{"formula": "InGa3Al2N6", "sg": "Cm", "xc": "rSCAN", "remark": "doubtful: it includes the strain energy of another functional's geometry", "formation energy from the elements [eV per atom]": -0.9}
{"formula": "SrCaF4", "sg": "P4/mmm", "xc": "LDA", "relative energy vs. R-3m ordering [meV/atom]": 0.923}
{"formula": "LiBiZr2Se6", "sg": "Pmm2", "case": "under 1 GPa pressure", "xc": "PBE0", "calculated band-gap energy [eV]": 1.7}
{"formula": "KLaZrTiO6", "sg": "I-4", "case": "under biaxial strain of -1.5% in the (001) plane", "xc": "GGA-PBEsol", "mean atomic volume [Å³/atom]": 12}
{"formula": "ZrGeO4", "sg": "P2/c", "xc": "GGA-PBE", "⟨d⟩ from the Ge site to its 6 NNs [Å]": 1.951}
{"formula": "In4Al2B2Sb3As5", "sg": "Amm2", "case": "strained +2.25% in shear between [100] and [010]", "xc": "GGA-PBEsol", "strain energy per atom [meV/atom]": 0.792, "τ_shear [GPa]": 0.443}
{"formula": "SnGe2O3", "sg": "P4/mmm", "xc": "MACE-MPA-0 (machine-learned potential)", "formation energy from the elements [eV per atom]": -0.9}
{"formula": "Sc2GaAlS6", "sg": "R3", "xc": "GGA-PBE", "formation energy from the elements [eV per atom]": -1.3}
{"formula": "SnSi3O8", "sg": "C2", "case": "under biaxial strain of +1% in the (001) plane", "xc": "GGA-PBE", "strain energy per atom [meV/atom]": -0.015, "⟨σ∥⟩ (tension positive) [GPa]": 0.331}
{"formula": "Zn4S3Se", "sg": "P3m1", "case": "under 4.5 GPa pressure", "xc": "HSE06@PBE", "calculated minimum direct energy gap [eV]": 2.979}
{"formula": "HfCoNiSi2", "sg": "I-4m2", "xc": "RPBE", "net spin moment [μB/atom]": 0.1}
{"formula": "NdFe5Ga7", "sg": "Imm2", "xc": "GGA-PBE", "formation energy from the elements [eV per atom]": -0.3}
{"formula": "Zr2SiGe", "sg": "Immm", "xc": "GGA-PBE", "mean atomic volume [Å³/atom]": 19}
{"formula": "NiAg7", "sg": "Cmmm", "xc": "EAM (force field)", "Voigt–Reuss–Hill shear modulus [GPa]": 35.50, "isotropic Young's modulus in the Voigt–Reuss–Hill (VRH) scheme [GPa]": 96.38}
{"formula": "MgZn6O7", "sg": "Cm", "case": "under biaxial strain of +1.5% in the (001) plane", "xc": "SevenNet-0 (machine-learned potential)", "strain energy per atom [meV/atom]": 2.169, "⟨σ∥⟩ (tension positive) [GPa]": 1.866}
{"formula": "Lu2ScAlO6", "sg": "I4/m", "xc": "TPSS", "remark": "doubtful", "harmonic mean of the directional hole effective masses [m_0]": 1.031}